PBEsol gives Cs2InH5 (P4/mmm) (+2% uniaxial strain along [110], other dimensions held) an electron effective mass m* of 0.39 m0.

HSE06 predicts that Li2MoS4 (Fd-3m) has an electron effective mass m* of 0.74 m0.

r²SCAN gives K₄NaLiB₂P₄ (Cm, no. 8) an electron effective mass m* of 0.97 m0.

Measurements on unstrained GaP (zincblende, F-43m) find an electron mass of 0.35 m_e. GLLB-SC gives wurtzite GaP (P63mc) (+4.5% shear strain between [1-100] and [0001]) (remark: doubtful) an electron effective mass m* of 0.31 m0.

PBEsol predicts that BaCrO₄ (I4₁/a, no. 88) (under 2.5 GPa pressure) has an electron effective mass m* of 3.40 m0.

r²SCAN predicts that Ge2SnS3 (Pmmn) has an electron effective mass m* of 0.31 m0.

r2SCAN+D4 predicts that C₅H₄N₂O₃Se₂ (P-1, no. 2) has an electron effective mass m* of 2.50 m0.

LDA predicts that Hf₃SnS₅Se₃ (P3m1, no. 156) has an electron effective mass m* of 0.49 m0.

TASK predicts that BaGe₃O₄ (P-62c, no. 190) has an electron effective mass m* of 0.62 m0.

r²SCAN gives Mg4WTe3O16 (C2) (-3% biaxial strain in the (001) plane, other dimensions held) an electron effective mass m* of 0.69 m0.

TASK predicts that PbCuSeF (P4/nmm, no. 129) (remark: doubtful) has an electron effective mass m* of 0.63 m0.

LDA gives C₄H₁₀Se (P2₁, no. 4) (under 1 GPa pressure) an electron effective mass m* of 1.06 m0.

r²SCAN predicts that Sc₂Sb₄O₈BrCl (I4/mmm, no. 139) has an electron effective mass m* of 0.27 m0.

PBEsol gives Cs2Ba2AsSb (P4mm) an electron effective mass m* of 0.27 m0.

LDA+U gives H4MnO2Cl2 (C2/m) (-3% uniaxial strain along [001]) (remark: not the ground state) an electron effective mass m* of 0.42 m0.

LDA gives Sn2SeTe (Pmn21) (+2.4% uniaxial strain along [100]) an electron effective mass m* of 0.22 m0.

HSE06 gives BaCaZnP₂ (Cmc2₁, no. 36) an electron effective mass m* of 0.33 m0.

In experiments on SiO2 (amorphous), the electron mass is 0.5 m_e (film, tunnelling effective mass, thermally grown thin oxide, Fowler-Nordheim tunnelling). PBEsol gives high quartz (SiO₂) (ε_[0001] = +0.8%, uniaxial) an electron effective mass m* of 0.53 m0.

rSCAN gives TlAlPo₂ (I4/mcm, no. 140) an electron effective mass m* of 0.32 m0.

r²SCAN predicts that LaTaN₂O (Fmmm, no. 69) has an electron effective mass m* of 0.38 m0.

AM05 predicts that CaZn₂O₃ (P3m1, no. 156) has an electron effective mass m* of 0.23 m0.

LDA predicts that InAl₄N₅ (Imm2, no. 44) has an electron effective mass m* of 0.32 m0.

r2SCAN-L predicts that InAl₄P₄Sb (R3m, no. 160) ((0001) in-plane biaxial strain of +1%) has an electron effective mass m* of 0.38 m0.

WC gives SrSnZr₂O₆ (R3, no. 146) (under 4 GPa pressure) an electron effective mass m* of 0.75 m0.